{"compound": "Mg3Nb2O8", "space_group": "Cmce", "system": "W dopant on a Nb site (WNb), in the growth that favours it most", "method": "r²SCAN with HSE06 band edges", "midgap formation energy [eV]": -0.29}
{"compound": "schafarzikite-type MgSb2O4", "method": "r²SCAN", "electron polaron effective mass [m_0]": 2.1}
{"compound": "Al(111)/KBr(110) interface", "method": "r²SCAN+rVV10", "interface spacing [Å]": 3.15}
{"compound": "bixbyite indium oxide", "system": "native In interstitial (In_i), in the growth that favours it most", "method": "r²SCAN with HSE06 band edges", "remark": "further charges may be stable", "charge-state +2 formation energy (EF at the VB maximum) [eV]": -1.67}
{"compound": "Y4CTe2", "space_group": "C2/m", "method": "r²SCAN+rVV10", "DOS at EF with SOC [per eV per atom]": 0.29}
{"compound": "AuAsTeO6", "space_group": "P-31c", "system": "electrons", "method": "r²SCAN+SOC", "remark": "The undoped crystal's own electrons and holes change the coefficient by 10 μV/K or more up to 10²⁰ per cm³ at 300 K, up to 10²⁰ at 600 K and up to 10²⁰ at 900 K, and the second set's often at heavier doping and lower temperature too. Those values, of which some even have their sign reversed, hang on the overlap, and on giving electrons and holes the same relaxation time. r2SCAN can close a real gap", "Seebeck coefficient at 600 K and a carrier concentration of 1e+18 cm⁻³ [uV/K]": 10, "Seebeck coefficient at 600 K and a carrier concentration of 1e+19 cm⁻³ [uV/K]": 10, "Seebeck coefficient at 600 K and a carrier concentration of 1e+20 cm⁻³ [uV/K]": 2}
{"compound": "monolayer BiOI on Pd(100)", "method": "r²SCAN+rVV10 with HSE06 band edges", "remark": "this method failed a lab check: a barrier's change between two contacts, against spectra", "barrier height ΦBn [eV]": -0.344}
{"compound": "Ca4PdAu", "space_group": "C2/c", "method": "r²SCAN", "abs(CQ) for Au [MHz]": 111, "highest Au NQR frequency [MHz]": 55.9}
{"compound": "Sr0.3Ba0.7O deposited on 4H-SiC", "method": "r²SCAN", "remark": "a learned potential made the glass", "density of the dielectric [g/cc]": 5.212, "high-frequency dielectric constant of the insulator": 3.767}
{"compound": "Fm-3m Cu(110) on Pnma LaYO3(001)", "method": "r²SCAN+rVV10", "interface dipole barrier [eV]": 1.91}
{"compound": "Al2TeS2", "space_group": "I4_1md", "method": "r²SCAN", "powder SHG coefficient [pm/V]": 1.21, "maximum SHG coefficient d for parallel pump and harmonic polarizations [pm/V]": 1.33, "Miller's ratio [pm/V]": 0.016}
{"compound": "Ni5Ir2GaSi2", "space_group": "P4/mbm", "method": "r²SCAN", "ηQ(Si)": 0.21}
{"compound": "Rb4GaBr7", "space_group": "C2", "method": "r²SCAN+rVV10 shifted to the HSE06 gap", "direct absorption onset at α = 10 μm⁻¹ [eV]": 4.26}
{"compound": "Ti3TaC4", "space_group": "Cmmm", "method": "r²SCAN", "S_vib(50 K) [J/(mol K)]": 3.2}
{"compound": "Cu2HgGeTe2Se2", "space_group": "C2", "method": "r²SCAN+rVV10", "rms displacement u_rms of Ge along [100] at T = 298 K [Å]": 0.099, "root-mean-square displacement of germanium atoms along b at 298 K [Å]": 0.103, "root-mean-square displacement of germanium along the c axis at 298 K [Å]": 0.104, "rms displacement u_rms of Te along [100] at T = 298 K [Å]": 0.114, "root-mean-square displacement of tellurium atoms along b at 298 K [Å]": 0.109, "root-mean-square displacement of tellurium along the c axis at 298 K [Å]": 0.110}
{"compound": "CsZnCrCl6", "space_group": "P312", "method": "r²SCAN+SOC", "orbital contribution to the Cr magnetic moment with spins oriented along [1 0 −0.01] [μ_B]": -0.017, "orbital moment μL of Cr with magnetisation parallel to [120] [μ_B]": -0.017}